Calculated properties

tetragonal Sr$_2$Pd$_3$ZnGa$_4$ in P$\bar{4}$m2 by DFT (r2SCAN) → volume-specific absorption cross-section σ$_{abs}$/V of a small sphere in H₂O (400–700 nm) 30 μm²/μm³, volume-specific absorption cross-section σ$_{abs}$/V of a small sphere in H₂O (700–1350 nm) 4.0 μm²/μm³
tetragonal VMn$_2$Rh in P4/mmm by DFT (r2SCAN) → volume-specific absorption cross-section σ$_{abs}$/V of a small sphere in H₂O (400–700 nm) 9.8 μm²/μm³, volume-specific absorption cross-section σ$_{abs}$/V of a small sphere in H₂O (700–1350 nm) 5.6 μm²/μm³
monoclinic Ba$_2$Pt$_2$Sb in C2/c by r2SCAN+rVV10 → volume-specific absorption cross-section σ$_{abs}$/V of a small sphere in H₂O (400–700 nm) 17 μm²/μm³, volume-specific absorption cross-section σ$_{abs}$/V of a small sphere in H₂O (700–1350 nm) 4.9 μm²/μm³
orthorhombic La$_3$Pd$_2$Ga$_9$ in Immm by DFT (r2SCAN) → volume-specific absorption cross-section σ$_{abs}$/V of a small sphere in H₂O (400–700 nm) 13 μm²/μm³, volume-specific absorption cross-section σ$_{abs}$/V of a small sphere in H₂O (700–1350 nm) 3.8 μm²/μm³
orthorhombic Nb$_3$WIr$_4$ in Pmmm by DFT (r2SCAN) → volume-specific absorption cross-section σ$_{abs}$/V of a small sphere in H₂O (400–700 nm) 8.1 μm²/μm³, volume-specific absorption cross-section σ$_{abs}$/V of a small sphere in H₂O (700–1350 nm) 6.0 μm²/μm³
Rh5BeGa4 in P4/mmm by DFT (r2SCAN) → volume-specific absorption cross-section σ$_{abs}$/V of a small sphere in H₂O (400–700 nm) 14 μm²/μm³, volume-specific absorption cross-section σ$_{abs}$/V of a small sphere in H₂O (700–1350 nm) 6.5 μm²/μm³
tetragonal Mn$_3$Co$_4$Ga in I4/mmm by DFT (r2SCAN) → volume-specific absorption cross-section σ$_{abs}$/V of a small sphere in H₂O (400–700 nm) 8.5 μm²/μm³, volume-specific absorption cross-section σ$_{abs}$/V of a small sphere in H₂O (700–1350 nm) 7.6 μm²/μm³
monoclinic MgPtZn$_{11}$ in C2/m by DFT (r2SCAN) → volume-specific absorption cross-section σ$_{abs}$/V of a small sphere in H₂O (400–700 nm) 9.8 μm²/μm³, volume-specific absorption cross-section σ$_{abs}$/V of a small sphere in H₂O (700–1350 nm) 2.4 μm²/μm³
monoclinic NiV$_2$Se$_4$ in C2/m by DFT (r2SCAN) → volume-specific absorption cross-section σ$_{abs}$/V of a small sphere in H₂O (400–700 nm) 12 μm²/μm³, volume-specific absorption cross-section σ$_{abs}$/V of a small sphere in H₂O (700–1350 nm) 4.8 μm²/μm³
cubic GaAlGe in F$\bar{4}$3m by DFT (r2SCAN) → volume-specific absorption cross-section σ$_{abs}$/V of a small sphere in H₂O (400–700 nm) 6.2 μm²/μm³, volume-specific absorption cross-section σ$_{abs}$/V of a small sphere in H₂O (700–1350 nm) 1.1 μm²/μm³
orthorhombic ScPtGa$_4$ in Cmcm by DFT (r2SCAN) → volume-specific absorption cross-section σ$_{abs}$/V of a small sphere in H₂O (400–700 nm) 11 μm²/μm³, volume-specific absorption cross-section σ$_{abs}$/V of a small sphere in H₂O (700–1350 nm) 4.0 μm²/μm³
hexagonal NiCu in P$\bar{6}$m2 by DFT (r2SCAN) → volume-specific absorption cross-section σ$_{abs}$/V of a small sphere in H₂O (400–700 nm) 17 μm²/μm³, volume-specific absorption cross-section σ$_{abs}$/V of a small sphere in H₂O (700–1350 nm) 4.3 μm²/μm³